First-principles data

## AlCuAg2 (space group C2/c)
DFT-PBEsol results
remark: doubtful
E − E(Cm order, 100% unlike pairs): 3.152 meV/atom